First-principles data

[GGA-PBEsol] ZnAu2Ti [P4/mmm]: (ρλ)_ab = 6.418 10⁻¹⁶ Ω m², c-axis resistivity–mean free path product = 12.96 10⁻¹⁶ Ω m², Hill-averaged Poisson ratio = 0.393
[OFR2] Y4AsBiSb2 [Cmmm], -2.4% biaxial strain in the (001) plane: cell volume per atom = 27.1 Å³/atom
[HSE06+BSE] ZrHfGe2O8 [I-4m2]: index of refraction at 589 nm (excitons included) = 2.079
[evGW@r²SCAN] In3Ga2P2Sb3 [C2], -0.8% biaxial strain in the (010) plane: calculated Eg (direct) = 0.915 eV
[DD-RSH-CAM] Zn5CdTe6 [R3m]: calculated Eg (direct) = 2.199 eV
[HSE06+D3(BJ)] LuH2Br [R-3m]: C13 = 9.31 GPa, C33 = 60.27 GPa, C44 = 12.90 GPa, Hill-averaged Poisson ratio = 0.237
[GGA-PBEsol] ZrTi2Ga4 [I4/mmm]: calculated band gap Eg = 0.00 eV
[r²SCAN] InAu3 [Pmmn], -2% uniaxial strain along [001] (remark: doubtful: two programs disagree under PBEsol): minimum first-shell distance around Au = 2.907 angstrom, longest center-to-vertex distance in the Au coordination polyhedron = 3.061 angstrom
[r²SCAN] BiMgBaF [P4/nmm]: electron effective mass = 0.34 m₀
[HSE] ZnCd3S3Te [P3m1]: calculated Eg (direct) = 0.638 eV
[r²SCAN+rVV10] SnCaSeO6 [P312]: calculated Eg (direct) = 3.221 eV
[DFT-LDA] CsScS2O8 [P-3m1]: cell volume per atom = 15.9 Å³/atom
[HSE] Al3PdTi2 [R-3m], on the lattice of Zr2PdAl3: calculated band gap Eg = 0.00 eV
[r²SCAN+D3(BJ)] ordered Cs0.2Rb0.8F [C2/m]: average high-frequency dielectric constant = 2.095, polarization-averaged long-wavelength refractive index = 1.447
[HSE] GaZn3Sc4 [R-3m] (remark: doubtful: it includes the strain energy of another functional's geometry): heat of formation = -0.48 eV per atom
[optB86b-vdW] KGeO3 [P4mm]: D(E) averaged from about 0.2 eV below to about 0.2 eV above EF = 1.080 states/eV per atom